Computed values

PET-OMAD-S (machine-learned potential) gives BaCaLa2Ir intermetallic (space group P4/mmm, tetragonal) an E_form of -0.24 eV atom⁻¹.
HSE06 predicts that HfMoGa intermetallic (space group I4mm, tetragonal) has a softest optical mode frequency at q = 0 (negative if unstable) of 153.1 cm⁻¹.
LDA gives Na2ScInBr6 (sodium scandium indium bromide) (space group R3, rhombohedral) an average volume per atom of 28.8 Å^3/atom.
r2SCAN predicts that NbTa2C2 (niobium tantalum carbide) (space group R-3m, rhombohedral) has a density of electronic states g(E) within roughly 0.2 eV on either side of the Fermi level of 0.300 states/eV per atom, a polarization-averaged intraband plasma energy of 5.233 eV, an intraband plasma frequency ωp (E ∥ ab) of 4.608 eV, a bare c-axis plasma frequency ωp,c of 6.299 eV, an orientationally averaged ρλ figure of merit of 13.04 10⁻¹⁶ Ω m² and an ab-plane ρ × λ of 16.00 10⁻¹⁶ Ω m².